Simulation summary

Within GGA-PBEsol, the band of the bend of OH bonded to Hf and Si (mixed with the Si-O stretch of OH bonded to Si; bend of OH bonded to Si; 2 modes per cell) at the reacting site before the step Hf-O-H* + Hf(NMe2)4 → Hf-O-Hf(NMe2)3* + HNMe2 (earlier: HfCl4 binds at O-H and loses Cl as HCl, then H2O replaces the grafted group's Cl with OH, releasing HCl (three times)) on OH-terminated α-cristobalite SiO2(101) with 4.9 single Si-OH groups per nm² (in-plane cell area of 1.6 nm²) (remark: not checked against measurements; rough, from few k-points) is found to have an infrared intensity (per cell, summed over both in-plane directions) of 430 km/mol.